Simulation summary

| Crystal | Symmetry | Method | Remark | Result |
|---|---|---|---|---|
| orthorhombic Ti-Ir-Al compound Ti2IrAl5 | C222, no. 21 | DFT (PBEsol) | without LO-TO splitting | ω_max(Γ) 372 cm^-1 |
| rhombohedral Al4AsBi3 | R3m, no. 160 | HSE06 hybrid DFT | - | mean atomic volume 30 Å³/atom |
| LaGa2Cu3O6 | C2/m | r2SCAN meta-GGA | - | directionally averaged hole effective mass (harmonic mean) 2.096 m_e; modulus of rigidity (Hill average) 46.44 GPa; VRH Young's modulus 125.6 GPa; highest phonon frequency at q = 0 for the cell used in the calculation 717.6 cm^-1; VRH Poisson's ratio 0.352; polycrystalline longitudinal sound velocity 5.797 km s⁻¹ |
| hexagonal Nb3AsP2 | P-6m2, no. 187 | DFT (PBEsol) | - | lowest ω_opt(Γ) (< 0 if imaginary) 155.6 cm^-1 |
| B1 RaSe | - | HSE06 hybrid DFT | - | calculated Eg (direct) 3.189 eV |
| cubic W-Ru-Cu compound WRu2Cu | Fm-3m, no. 225 | PET-OMat-S (machine-learned potential) | - | modulus of rigidity (Hill average) 74.06 GPa; VRH Young's modulus 202.2 GPa; single-crystal elastic constant C11 394.0 GPa; single-crystal elastic constant C12 126.7 GPa; single-crystal elastic constant C13 230.4 GPa; single-crystal elastic constant C33 291.1 GPa |
| orthorhombic GePtO4 | Cmmm, no. 65 | DFT (PBEsol) | without LO-TO splitting | ω_max(Γ) 799 cm^-1 |
| Ge3S4Te2 | P-3m1 | rVV10 | without LO-TO splitting | ω_max(Γ) 347 cm^-1 |
| orthorhombic aluminum tin oxide Al2SnO5 | Cmcm, no. 63 | DFT (PBEsol) | - | low-frequency dielectric constant 14 |
| Ag3PS2Te2 | C2 | DFT (PBEsol) | - | mean atomic volume 23 Å³/atom |
| monoclinic AlGaSeS | Pm, no. 6 | SCAN+rVV10 | doubtful: the cell isn't fully relaxed | CBM effective mass 0.49 m_e |
| Pd3Zn | Pm-3m | MACE-MPA-0 (machine-learned potential) | - | mean atomic volume 15 Å³/atom |